ordered In0.5Ga0.5P0.75Sb0.25 (Cmm2) by sX-LDA → volume 24.4 Å3/atom